Simulation summary

r2SCAN+rVV10 run on a free-standing (001) film of 6 cation layers cut from polar orthorhombic (Pca21) HfO2, polar axis c, 1×2 cell, with 2 × (OH⁻ added on the positive face and H⁺ added on the negative face), doped with 2 La for Hf and 1 O vacancy per 52 Å² cell, dopants in the outermost cation layer at the polarization's positive face (remark: not checked against measurements) finished: average ECN of La = 6.1, average bond length around lanthanum = 2.457 Å, average net Bader charge per La atom = 2.17 e, smallest lanthanum–lanthanum spacing = 3.67 Å, separation of the closest La–V_O pair = 2.20 Å, mean change in the vectors of bonds distant from the dopant sites = 0.02 Å